First-principles data

Li2TiN2 (P-3m1)
functional: an optimally tuned hybrid
calculated bandgap: 1.75 eV